{"compound": "the gas-phase ligand exchange SiH2I2 + SiCl4 → SiHClI2 + SiHCl3", "method": "transition-state theory with Eckart tunneling on CCSD(T)//ωB97X-D3(BJ)", "remark": "not checked against measurements; its basis overbinds saddles with such heavy atoms, so the barrier is probably too low", "log10 of the rate constant in cm³ molecule⁻¹ s⁻¹ (100 °C, high-pressure limit)": -41.3, "log10 of the rate constant in cm³ molecule⁻¹ s⁻¹ (200 °C, high-pressure limit)": -35.9, "log10 of the rate constant in cm³ molecule⁻¹ s⁻¹ (300 °C, high-pressure limit)": -32.3, "log10 of the rate constant in cm³ molecule⁻¹ s⁻¹ (400 °C, high-pressure limit)": -29.8}
{"compound": "reaction of Rh(CH2CHCH2)(CO)2 with CH3SH to form Rh(CH3S)(CO)2 and CH3CHCH2 in the gas phase", "method": "transition-state theory with Eckart tunneling on CCSD(T)//ωB97X-D3(BJ)", "remark": "the same calculation in ωB97M-V missed its lab check on rates; its basis overbinds saddles with such heavy atoms, so the barrier is probably too low", "log10 of the rate constant in cm³ molecule⁻¹ s⁻¹ (100 °C, high-pressure limit)": -20.7, "log10 of the rate constant in cm³ molecule⁻¹ s⁻¹ (200 °C, high-pressure limit)": -19.5, "log10 of the rate constant in cm³ molecule⁻¹ s⁻¹ (300 °C, high-pressure limit)": -18.7, "log10 of the rate constant in cm³ molecule⁻¹ s⁻¹ (400 °C, high-pressure limit)": -18.0}
{"compound": "reaction of BCl2CH3 with HCl to form BCl3 and CH4 in the gas phase", "method": "transition-state theory with Eckart tunneling on PW6B95-D3(BJ)//ωB97X-D3(BJ)", "remark": "the same calculation in ωB97M-V missed its lab check on rates", "log10 of the rate constant in cm³ molecule⁻¹ s⁻¹ (100 °C, high-pressure limit)": -31.3, "log10 of the rate constant in cm³ molecule⁻¹ s⁻¹ (200 °C, high-pressure limit)": -27.6, "log10 of the rate constant in cm³ molecule⁻¹ s⁻¹ (300 °C, high-pressure limit)": -25.0, "log10 of the rate constant in cm³ molecule⁻¹ s⁻¹ (400 °C, high-pressure limit)": -23.2}
{"compound": "homogeneous gas reaction SiH3N(CH3)2 + CF3 → SiH3N(CH2)(CH3) + CHF3 (abstraction route)", "method": "transition-state theory with Eckart tunneling on ωB97M-V//ωB97X-D3(BJ)", "log10 of the rate constant in cm³ molecule⁻¹ s⁻¹ (100 °C, high-pressure limit)": -15.7, "log10 of the rate constant in cm³ molecule⁻¹ s⁻¹ (200 °C, high-pressure limit)": -15.3, "log10 of the rate constant in cm³ molecule⁻¹ s⁻¹ (300 °C, high-pressure limit)": -15.1, "log10 of the rate constant in cm³ molecule⁻¹ s⁻¹ (400 °C, high-pressure limit)": -14.9}
{"compound": "gas-phase reaction MoOCl4 + Si(CH3)(OSiH3)3 → Mo(OSi(OSiH3)3)(CH3)Cl4", "system": "second reactant: a molecular model of a methyl; surface modeled: a low-k organosilicate", "method": "transition-state theory with Eckart tunneling on PBE0-D3(BJ)//ωB97X-D3(BJ) (ωB97X-V for some structures)", "remark": "not checked against measurements; a lower saddle may exist", "log10 of the rate constant in cm³ molecule⁻¹ s⁻¹ (100 °C, high-pressure limit)": -45.2, "log10 of the rate constant in cm³ molecule⁻¹ s⁻¹ (200 °C, high-pressure limit)": -39.1, "log10 of the rate constant in cm³ molecule⁻¹ s⁻¹ (300 °C, high-pressure limit)": -35.1, "log10 of the rate constant in cm³ molecule⁻¹ s⁻¹ (400 °C, high-pressure limit)": -32.2}
{"compound": "the gas-phase ligand exchange HfCl4 + GeH4 → HfHCl3 + GeH3Cl", "method": "transition-state theory with Eckart tunneling on PW6B95-D3(BJ)//ωB97X-D3(BJ)", "remark": "not checked against measurements", "log10 of the rate constant in cm³ molecule⁻¹ s⁻¹ (100 °C, high-pressure limit)": -32.3, "log10 of the rate constant in cm³ molecule⁻¹ s⁻¹ (200 °C, high-pressure limit)": -28.2, "log10 of the rate constant in cm³ molecule⁻¹ s⁻¹ (300 °C, high-pressure limit)": -25.5, "log10 of the rate constant in cm³ molecule⁻¹ s⁻¹ (400 °C, high-pressure limit)": -23.6}
{"compound": "gas-phase protolytic ligand exchange between MoF6 and CH3C(O)OH forming Mo(CH3C(O)O)F5 and HF", "method": "transition-state theory with Eckart tunneling on PBE0-D3(BJ)//ωB97X-D3(BJ)", "remark": "the same calculation in ωB97M-V missed its lab check on rates", "log10 of the rate constant in cm³ molecule⁻¹ s⁻¹ (100 °C, high-pressure limit)": -19.3, "log10 of the rate constant in cm³ molecule⁻¹ s⁻¹ (200 °C, high-pressure limit)": -18.2, "log10 of the rate constant in cm³ molecule⁻¹ s⁻¹ (300 °C, high-pressure limit)": -17.5, "log10 of the rate constant in cm³ molecule⁻¹ s⁻¹ (400 °C, high-pressure limit)": -17.0}
{"compound": "gas-phase protolysis TiCpCl3 + HI → TiCpCl2I + HCl", "method": "transition-state theory with Eckart tunneling on PBE0-D3(BJ)//ωB97X-D3(BJ)", "remark": "the same calculation in ωB97M-V missed its lab check on rates", "log10 of the rate constant in cm³ molecule⁻¹ s⁻¹ (100 °C, high-pressure limit)": -22.1, "log10 of the rate constant in cm³ molecule⁻¹ s⁻¹ (200 °C, high-pressure limit)": -20.4, "log10 of the rate constant in cm³ molecule⁻¹ s⁻¹ (300 °C, high-pressure limit)": -19.3, "log10 of the rate constant in cm³ molecule⁻¹ s⁻¹ (400 °C, high-pressure limit)": -18.5}
{"compound": "vapor-phase conversion of IrCl3 into IrH(CH3O)Cl3 via CH3OH oxidative addition", "method": "transition-state theory with Eckart tunneling on CCSD(T)//ωB97X-D3(BJ)", "remark": "the same calculation in ωB97M-V missed its lab check on rates; may be far slower at low pressure; the pair may be trapped as a complex; strong spin-orbit coupling is left out; its basis overbinds saddles with such heavy atoms, so the barrier is probably too low", "log10 of the rate constant in cm³ molecule⁻¹ s⁻¹ (100 °C, high-pressure limit)": -20.8, "log10 of the rate constant in cm³ molecule⁻¹ s⁻¹ (200 °C, high-pressure limit)": -19.6, "log10 of the rate constant in cm³ molecule⁻¹ s⁻¹ (300 °C, high-pressure limit)": -18.6, "log10 of the rate constant in cm³ molecule⁻¹ s⁻¹ (400 °C, high-pressure limit)": -17.9}
{"compound": "reaction of SiI(OCH3)3 with HI to form SiI2(OCH3)2 and CH3OH in the gas phase", "method": "transition-state theory with Eckart tunneling on PW6B95-D3(BJ)//ωB97X-D3(BJ)", "remark": "the same calculation in ωB97M-V missed its lab check on rates", "log10 of the rate constant in cm³ molecule⁻¹ s⁻¹ (100 °C, high-pressure limit)": -25.4, "log10 of the rate constant in cm³ molecule⁻¹ s⁻¹ (200 °C, high-pressure limit)": -23.0, "log10 of the rate constant in cm³ molecule⁻¹ s⁻¹ (300 °C, high-pressure limit)": -21.4, "log10 of the rate constant in cm³ molecule⁻¹ s⁻¹ (400 °C, high-pressure limit)": -20.2}
{"compound": "gas-phase ligand exchange PtH2(CH3)Cp + SiH4 → PtH3Cp + SiH3CH3", "method": "transition-state theory with Eckart tunneling on ωB97M-V//ωB97X-D3(BJ)", "remark": "not checked against measurements; part of the path wasn't followed, so the barrier may be higher; a far lower saddle may exist", "log10 of the rate constant in cm³ molecule⁻¹ s⁻¹ (100 °C, high-pressure limit)": -39.4, "log10 of the rate constant in cm³ molecule⁻¹ s⁻¹ (200 °C, high-pressure limit)": -34.0, "log10 of the rate constant in cm³ molecule⁻¹ s⁻¹ (300 °C, high-pressure limit)": -30.4, "log10 of the rate constant in cm³ molecule⁻¹ s⁻¹ (400 °C, high-pressure limit)": -27.9}
{"compound": "vapor-phase conversion of Rh(CH2CHCH2)(CO) into Rh(CH2CHCH2)(SiH2Cl)Cl(CO) via SiH2Cl2 oxidative addition", "method": "transition-state theory with Eckart tunneling on ωB97M-V//ωB97X-D3(BJ)", "remark": "this method missed its lab check on rates; part of the path wasn't followed, so the barrier may be higher; a lower saddle may exist; overstated, as the saddle lies below the reactants; may be far slower at low pressure", "log10 of the rate constant in cm³ molecule⁻¹ s⁻¹ (100 °C, high-pressure limit)": -9.6, "log10 of the rate constant in cm³ molecule⁻¹ s⁻¹ (200 °C, high-pressure limit)": -9.8, "log10 of the rate constant in cm³ molecule⁻¹ s⁻¹ (300 °C, high-pressure limit)": -10.5, "log10 of the rate constant in cm³ molecule⁻¹ s⁻¹ (400 °C, high-pressure limit)": -11.1}
{"compound": "reaction of Hf(CH3O)3(OH) with H2O to form Hf(CH3O)2(OH)2 and CH3OH in the gas phase", "method": "transition-state theory with Eckart tunneling on CCSD(T)//ωB97X-D3(BJ)", "remark": "the same calculation in ωB97M-V missed its lab check on rates; overstated, as the saddle lies below the reactants; its basis overbinds saddles with such heavy atoms, so the barrier is probably too low", "log10 of the rate constant in cm³ molecule⁻¹ s⁻¹ (100 °C, high-pressure limit)": -12.8, "log10 of the rate constant in cm³ molecule⁻¹ s⁻¹ (200 °C, high-pressure limit)": -13.0, "log10 of the rate constant in cm³ molecule⁻¹ s⁻¹ (300 °C, high-pressure limit)": -13.0, "log10 of the rate constant in cm³ molecule⁻¹ s⁻¹ (400 °C, high-pressure limit)": -13.0}
{"compound": "the gas-phase addition WOF4 + BCl3 → W(BCl2O)ClF4", "method": "transition-state theory with Eckart tunneling on ωB97M-V//ωB97X-D3(BJ)", "remark": "not checked against measurements; may be far slower at low pressure", "log10 of the rate constant in cm³ molecule⁻¹ s⁻¹ (100 °C, high-pressure limit)": -21.9, "log10 of the rate constant in cm³ molecule⁻¹ s⁻¹ (200 °C, high-pressure limit)": -20.3, "log10 of the rate constant in cm³ molecule⁻¹ s⁻¹ (300 °C, high-pressure limit)": -19.3, "log10 of the rate constant in cm³ molecule⁻¹ s⁻¹ (400 °C, high-pressure limit)": -18.5}
{"compound": "reaction of HfFI3 with HF to form HfF2I2 and HI in the gas phase", "method": "transition-state theory with Eckart tunneling on CCSD(T)//ωB97X-D3(BJ)", "remark": "the same calculation in ωB97M-V missed its lab check on rates; its basis overbinds saddles with such heavy atoms, so the barrier is probably too low", "log10 of the rate constant in cm³ molecule⁻¹ s⁻¹ (100 °C, high-pressure limit)": -13.7, "log10 of the rate constant in cm³ molecule⁻¹ s⁻¹ (200 °C, high-pressure limit)": -13.5, "log10 of the rate constant in cm³ molecule⁻¹ s⁻¹ (300 °C, high-pressure limit)": -13.3, "log10 of the rate constant in cm³ molecule⁻¹ s⁻¹ (400 °C, high-pressure limit)": -13.1}
{"compound": "gas-phase ligand-exchange reaction Pt(CH2CHCH2)2 + AlH3 → PtH(CH2CHCH2) + AlH2(CH2CHCH2)", "method": "transition-state theory with Eckart tunneling on PBE0-D3(BJ)//ωB97X-D3(BJ)", "remark": "not checked against measurements; in ωB97M-V at 300 °C it's limited by the products' separation, so only an upper bound; a lower saddle may exist; overstated, as the saddle lies below the reactants; the pair may be trapped as a complex", "log10 of the rate constant in cm³ molecule⁻¹ s⁻¹ (100 °C, high-pressure limit)": -17.9, "log10 of the rate constant in cm³ molecule⁻¹ s⁻¹ (200 °C, high-pressure limit)": -15.4, "log10 of the rate constant in cm³ molecule⁻¹ s⁻¹ (300 °C, high-pressure limit)": -13.8, "log10 of the rate constant in cm³ molecule⁻¹ s⁻¹ (400 °C, high-pressure limit)": -12.7}
{"compound": "the gas-phase silylation VOCl3 + SiH2Cl2 → VO(SiHCl2)Cl2 + HCl", "method": "transition-state theory with Eckart tunneling on r²SCAN-D4//ωB97X-D3(BJ)", "remark": "not checked against measurements", "log10 of the rate constant in cm³ molecule⁻¹ s⁻¹ (100 °C, high-pressure limit)": -36.4, "log10 of the rate constant in cm³ molecule⁻¹ s⁻¹ (200 °C, high-pressure limit)": -31.7, "log10 of the rate constant in cm³ molecule⁻¹ s⁻¹ (300 °C, high-pressure limit)": -28.7, "log10 of the rate constant in cm³ molecule⁻¹ s⁻¹ (400 °C, high-pressure limit)": -26.5}
{"compound": "gas-phase ligand-exchange reaction GaH(CH3)2 + AlH3 → GaH2(CH3) + AlH2(CH3)", "method": "transition-state theory with Eckart tunneling on PBE0-D3(BJ)//ωB97X-D3(BJ)", "remark": "not checked against measurements; in ωB97M-V at 300 °C it's limited by collisions, so only an upper bound; overstated, as the saddle lies below the reactants", "log10 of the rate constant in cm³ molecule⁻¹ s⁻¹ (100 °C, high-pressure limit)": -9.3, "log10 of the rate constant in cm³ molecule⁻¹ s⁻¹ (200 °C, high-pressure limit)": -9.3, "log10 of the rate constant in cm³ molecule⁻¹ s⁻¹ (300 °C, high-pressure limit)": -9.3, "log10 of the rate constant in cm³ molecule⁻¹ s⁻¹ (400 °C, high-pressure limit)": -9.3}
{"compound": "the gas-phase oxidative addition Rh(MeCp) + CH3OH → RhH(CH3O)(MeCp)", "method": "transition-state theory with Eckart tunneling on ωB97M-V//ωB97X-D3(BJ)", "remark": "this method missed its lab check on rates; needs a change of spin, so may be far slower; another path, which needs no crossing of spins, may set the rate; may be far slower at low pressure", "log10 of the rate constant in cm³ molecule⁻¹ s⁻¹ (100 °C, singlet path, high-pressure limit)": -17.4, "log10 of the rate constant in cm³ molecule⁻¹ s⁻¹ (200 °C, singlet path, high-pressure limit)": -17.0, "log10 of the rate constant in cm³ molecule⁻¹ s⁻¹ (300 °C, singlet path, high-pressure limit)": -16.7, "log10 of the rate constant in cm³ molecule⁻¹ s⁻¹ (400 °C, singlet path, high-pressure limit)": -16.5}
{"compound": "gas-phase abstraction MoO2(acac)2 + CH3 → MoO2(CH3C(O)CHC(CH2)O)(acac) + CH4", "system": "acac: acetylacetonate", "method": "transition-state theory with Eckart tunneling on PW6B95-D3(BJ)//ωB97X-D3(BJ)", "remark": "not checked against measurements", "log10 of the rate constant in cm³ molecule⁻¹ s⁻¹ (100 °C, high-pressure limit)": -16.4, "log10 of the rate constant in cm³ molecule⁻¹ s⁻¹ (200 °C, high-pressure limit)": -15.9, "log10 of the rate constant in cm³ molecule⁻¹ s⁻¹ (300 °C, high-pressure limit)": -15.5, "log10 of the rate constant in cm³ molecule⁻¹ s⁻¹ (400 °C, high-pressure limit)": -15.1}
{"compound": "gas-phase ligand-exchange reaction Al(CH3)2Cl + SiCl(CH3)3 → Al(CH3)Cl2 + Si(CH3)4", "method": "transition-state theory with Eckart tunneling on r²SCAN-D4//ωB97X-D3(BJ)", "remark": "not checked against measurements", "log10 of the rate constant in cm³ molecule⁻¹ s⁻¹ (100 °C, high-pressure limit)": -27.4, "log10 of the rate constant in cm³ molecule⁻¹ s⁻¹ (200 °C, high-pressure limit)": -24.9, "log10 of the rate constant in cm³ molecule⁻¹ s⁻¹ (300 °C, high-pressure limit)": -23.2, "log10 of the rate constant in cm³ molecule⁻¹ s⁻¹ (400 °C, high-pressure limit)": -22.1}
{"compound": "protolysis of Rh(EtCp)(CO)2 with HCl in the gas phase, yielding RhCl(CO)2 + EtCpH", "system": "EtCpH: 1-ethylcyclopentadiene", "method": "transition-state theory with Eckart tunneling on r²SCAN-D4//ωB97X-D3(BJ)", "remark": "the same calculation in ωB97M-V missed its lab check on rates", "log10 of the rate constant in cm³ molecule⁻¹ s⁻¹ (100 °C, high-pressure limit)": -24.9, "log10 of the rate constant in cm³ molecule⁻¹ s⁻¹ (200 °C, high-pressure limit)": -22.5, "log10 of the rate constant in cm³ molecule⁻¹ s⁻¹ (300 °C, high-pressure limit)": -20.9, "log10 of the rate constant in cm³ molecule⁻¹ s⁻¹ (400 °C, high-pressure limit)": -19.8}
{"compound": "gas-phase reaction of SiH3N(CH3)2 with CH3SH giving SiH2(N(CH3)2)(SCH3) and H2", "method": "transition-state theory with Eckart tunneling on PW6B95-D3(BJ)//ωB97X-D3(BJ)", "remark": "the same calculation in ωB97M-V missed its lab check on rates", "log10 of the rate constant in cm³ molecule⁻¹ s⁻¹ (100 °C, high-pressure limit)": -35.8, "log10 of the rate constant in cm³ molecule⁻¹ s⁻¹ (200 °C, high-pressure limit)": -31.4, "log10 of the rate constant in cm³ molecule⁻¹ s⁻¹ (300 °C, high-pressure limit)": -28.5, "log10 of the rate constant in cm³ molecule⁻¹ s⁻¹ (400 °C, high-pressure limit)": -26.4}
{"compound": "gas-phase reaction RuCp2 + Si(OH)(OSiH3)3 → RuCp(OH) + Si(OSiH3)3(cyclo[CHCHCHCHCH])", "system": "second reactant: a molecular model of a lone silanol; surface modeled: silica", "method": "transition-state theory with Eckart tunneling on r²SCAN-D4//ωB97X-D3(BJ)", "remark": "not checked against measurements; another of the model's groups binds in the highest saddle, which may lie too low", "log10 of the rate constant in cm³ molecule⁻¹ s⁻¹ (100 °C, high-pressure limit)": -56.0, "log10 of the rate constant in cm³ molecule⁻¹ s⁻¹ (200 °C, high-pressure limit)": -46.2, "log10 of the rate constant in cm³ molecule⁻¹ s⁻¹ (300 °C, high-pressure limit)": -40.8, "log10 of the rate constant in cm³ molecule⁻¹ s⁻¹ (400 °C, high-pressure limit)": -37.2}